Compound & Case & Method & Remark & Result \\
\hline
initially bare Ru(10-10), after adsorbing 8.7 Br per nm² & reaction HBr(g) → Br(surface) + 1/2 H2(g), 0.92 nm² cell & r²SCAN+rVV10 & this method missed its lab check; r2SCAN+rVV10's magnetism here may be an artefact & mean reaction energy between zero coverage and this coverage -1.87 eV \\
germanium (111) surface, fully hydrogen-terminated with one H per top Ge atom, after adsorbing 6.4 H per nm² & reaction H(g) → H(surface), 1.25 nm² surface cell & RPBE//r²SCAN+rVV10 & r2SCAN+rVV10 missed its lab check on metals; a rebuilt layer, which a real surface needn't reach & mean reaction energy between zero coverage and this coverage -2.03 eV \\
GaAs(110) slab, initially bare, with Br surface coverage of 4.4 atoms per square nanometre & reaction Br(g) → Br(surface), 1.35 nm² surface cell & HSE06//r²SCAN+rVV10 & r2SCAN+rVV10 missed its lab check on metals; a rebuilt layer, which a real surface needn't reach & mean reaction energy between zero coverage and this coverage -2.56 eV \\
initially bare MgO(100), after replacing 2.8 O per nm² by S & reaction O(surface) + 1/2 S2(g) → S(surface) + 1/2 O2(g), 1.41 nm² cell & r²SCAN+rVV10 & not checked against measurements & mean reaction energy between zero coverage and this coverage 2.00 eV \\
4H-SiC(000$\bar{1}$) terminated by one H per top-layer C atom, after adsorption of 2.0 H nm⁻² & reaction 1/2 H2(g) → H(surface), 0.98 nm² surface cell & rev-vdW-DF2//r²SCAN+rVV10 & r2SCAN+rVV10 missed its lab check on metals; a rebuilt layer, which a real surface needn't reach; on the hexagonally stacked one of this polytype's two terraces & mean reaction energy between zero coverage and this coverage 0.34 eV \\
initially clean Rh(100) after adsorption of 13.9 Cl atoms per nm² & reaction HCl(g) → Cl(surface) + 1/2 H2(g), 1.15 nm² surface cell & r²SCAN+rVV10 & this method missed its lab check; a rebuilt layer, which a real surface needn't reach; its electronic state is in doubt; r2SCAN+rVV10's magnetism here may be an artefact & mean reaction energy between zero coverage and this coverage -0.72 eV \\
initially clean Ag(100) after adsorption of 9.0 F atoms per nm² & reaction HF(g) → F(surface) + 1/2 H2(g), 1.33 nm² surface cell & RPBE//r²SCAN+rVV10 & r2SCAN+rVV10 missed its lab check & mean reaction energy between zero coverage and this coverage 0.63 eV \\
initially bare rutile TiO2(110), after replacing 1.7 O per nm² by S & reaction O(surface) + H2S(g) → S(surface) + H2O(g), 1.15 nm² surface cell & RPBE//r²SCAN+rVV10 & not checked against measurements; sensitive to the slab's thickness & mean reaction energy between zero coverage and this coverage 0.89 eV; mean energy of reaction for raising the coverage from 0.9 per nm² to this value 0.99 eV \\